When bis(ethylcyclopentadienyl)ruthenium adsorbed on a full inhibitor layer of dichlorodimethylsilane (bound by SiMe2Cl2 + H* → SiC2H6Cl* + HCl; 2.8 per nm²), less one molecule per cell, on a-SiO2 slab with 4.1 surface OH per nm² (slab cell with a surface area of 1.45 nm²) is calculated with ωB97M-V//r2SCAN+rVV10 (remark: not checked against measurements; one patch of a glass that a learned potential made; the slab has a lower form), the molecular adsorption energy (negative if bound) is -0.99 eV. When Mo(CO)6 adsorbed on a full inhibitor layer of butanal (bound by butanal → C4H8O*; 0.9 per nm²) on amorphous Si3N4 with 4.3 NH2 and 4.3 NH per nm² (1.16 nm² cell) is calculated with r2SCAN+rVV10 (remark: not checked against measurements; one patch of a glass that a learned potential made; the slab has a lower form), the molecular adsorption energy (negative if bound) is -0.59 eV. We ran optB88-vdW//r2SCAN+rVV10 on Mo(CO)6 adsorbed on a full inhibitor layer of ethanethiol (bound by EtSH + OH* → C2H5S* + H2O; 4.5 per nm²), less one molecule per cell, on a-Al2O3 slab with 7.2 surface OH per nm² (slab cell with a surface area of 1.11 nm²) (remark: not checked against measurements; one patch of a glass that a learned potential made; the slab has a lower form) and found that its molecular adsorption energy (negative if bound) is -0.83 eV. We ran RPBE//r2SCAN+rVV10 on NH3 adsorbed on a full inhibitor layer of butanethiol (bound by BuSH → C4H9* + S* + ½ H2; 2.7 per nm²) on bare W(110) (1.48 nm² cell) (remark: r2SCAN+rVV10 missed its lab check on layers' densities and losses; includes a rearrangement of the surface) and found that its molecular adsorption energy (negative if bound) is 0.29 eV. When MoO2Cl2 adsorbed on a full inhibitor layer of acetylacetone (enol) (bound by Hacac → C5H7O2* + ½ H2; 2.5 per nm²) on Ru (0001), bare (slab cell with a surface area of 1.57 nm²) is calculated with optB88-vdW//r2SCAN+rVV10 (remark: not checked against measurements), the molecular adsorption energy (negative if bound) is -1.00 eV. We ran RPBE//r2SCAN+rVV10 on N,N-dimethylaniline adsorbed on Mo (110), bare (slab cell with a surface area of 1.12 nm²) (remark: not checked against measurements) and found that its molecular adsorption energy (negative if bound) is -0.96 eV.